DFT results

HISS predicts that oxygen-vacancy–fluorine complex near the amorphous SiO2/amorphous InGaZnO4 interface (model no. 2) (2.1 Å into the a-InGaZnO4 from interface 2) (remark: one site in one model; shallow levels aren't counted) has a charge state stable throughout the band gap of amorphous InGaZnO4 of 1 e.